When the (11-20) surface of UCuGa (P6_3/mmc, hexagonal) (4.6 Å film) is calculated with DFT (PBEsol), the magnetic moment is 0.98 μ_B/atom.
When HfTa2Co4Ge2Si2 (Immm, orthorhombic) is calculated with DFT (PBEsol), the V/N is 13.3 Å^3/atom.
When WMo2Se4Te2 (Cm, monoclinic) is calculated with TASK, the directional harmonic mean hole mass ⟨1/mh*⟩⁻¹ is 0.935 m₀.
When the (10-10) surface of Fe6Ge2P (P-62m, hexagonal) (16.4 Å film) is calculated with DFT (PBEsol), the magnetic moment is 1.30 μ_B/atom.
We ran DFT (PBEsol) on the (010) surface of Zr3MoC2N2 (Cm, monoclinic) (6.4 Å film) and found that its near-Fermi-level density of states (DOS, window half-width ≈ 0.2 eV) is 0.400 states/eV per atom.
When a neutral N interstitial defect (N(i)) in TaNb8 (I4/mmm, tetragonal) (27-atom cell) is calculated with HSE06 hybrid DFT (remark: doubtful), the near-Fermi-level density of states (DOS, window half-width ≈ 0.4 eV) is 0.974 states/eV per atom.
When the (110) surface of W2Pt3Pd (Pmm2, orthorhombic) (9.0 Å film) is calculated with DFT-LDA (remark: doubtful: it includes the strain energy of another functional's geometry), the γ_surf is 2.50 J m-2.
We ran r²SCAN-L on an Ag dopant on a Zn site (AgZn) (next to 1 Ca, 1 Pd and 12 Zn) in CaPdZn11 (P-1, triclinic) (1 in 22) and found that its near-Fermi-level density of states (DOS, window half-width ≈ 0.4 eV) is 0.333 states/eV per atom.
When Cs3RbPt2Bi4 (Amm2) is calculated with DFT (PBEsol), the V/N is 38.7 Å^3/atom.
We ran MS-B86bl on V4MnAl (P4/mmm, tetragonal) (remark: doubtful: it includes the strain energy of another functional's geometry) and found that its formation energy is -0.10 eV atom⁻¹.
We ran MACE-MPA-0 (machine-learned potential) on PtPd3Au2 (P4/mmm, tetragonal) and found that its Voigt–Reuss–Hill shear modulus is 45.73 GPa, its E_VRH is 125.1 GPa, its C11 is 226.0 GPa, its C12 is 100.1 GPa, its C13 is 144.1 GPa and its C33 is 193.7 GPa.
We ran r2SCAN meta-GGA on a neutral Pt-site vacancy (VPt) in Ru3PtGa4 (R-3m, rhombohedral) (32-atom cell, from the pure elements) and found that its formation energy E_f is 2.10 eV.
We ran SevenNet-0 (machine-learned potential) on the (110) surface of magnesium metasilicate post-perovskite (7.7 Å film) and found that its γ_surf is 1.42 J m-2.
We ran r2SCAN meta-GGA on Ca6SeS5 (C2/m, monoclinic) and found that its mean S–neighbor distance (6 nearest neighbors) is 2.864 Å.
When a sheet of Pt3TiTeSe7 (Cm) (2 layers) is calculated with HSEsol, the calculated bandgap energy is 0.59 eV.
When a Pb dopant on a Na site (PbNa) in Rb2Na2ThO4 (C2/m, monoclinic) (1 in 6) is calculated with mBEEF, the total spin magnetic moment of the cell is 1 Bohr magnetons and the largest local magnetic moment (spin contribution) is 0.026 Bohr magnetons.
When S substituting for N (site 4 of 5) in In3Ga3N5As (Cm) (1 in 15) is calculated with r2SCAN meta-GGA, the lattice constant a is 13.19 Å, the b-axis length is 3.539 Å, the length of lattice vector c is 8.397 Å, the mean dopant–neighbour distance over the 4 closest atoms is 2.545 Å and the volumetric strain based on volume per atom is 3.737 %.
When Mg3N2 (R-3c) is calculated with SevenNet-0 (machine-learned potential), the V/N is 12.2 Å^3/atom.
We ran DFT (PBEsol) on the (100) surface of MgNiIn (Pnma, orthorhombic) (8.5 Å film) and found that its γ_surf is 1.21 J m-2.
We ran HSE06 hybrid DFT on a neutral Ag vacancy (site 3 of 3) in Ag5Al3 (C2/m) (24-atom cell) and found that its near-Fermi-level density of states (DOS, window half-width ≈ 0.4 eV) is 0.223 states/eV per atom.
We ran DFT (PBEsol) on the (11-20) surface of HfTaNb (P3m1) (7.0 Å film) and found that its near-Fermi-level density of states (DOS, window half-width ≈ 0.2 eV) is 1.434 states/eV per atom.
We ran DFT (PBEsol) on a neutral K interstitial in Rb4KF5 (Immm) (30-atom cell) and found that its calculated maximum bandgap in the neighbourhood of the Fermi energy is 5.537 eV and its calculated ε(lowest unoccupied) − ε(highest occupied) is 0.000 eV.
We ran PET-OMat-S (machine-learned potential) on Li2TlCl3 (Immm, orthorhombic) and found that its Voigt–Reuss–Hill shear modulus is 10.89 GPa, its E_VRH is 28.40 GPa, its Poisson's ratio νH in the Hill approximation is 0.305, its polycrystalline longitudinal elastic wave velocity vl is 3.160 km/s, its transverse acoustic velocity vT in polycrystalline form is 1.675 km/s and its Debye characteristic temperature from elastic data is 195.6 K.
We ran r²SCAN+rVV10 on a nanosheet of ZrSnSe4 (Imm2, orthorhombic) (1 layer) (remark: doubtful) and found that its ionisation energy is 5.71 eV.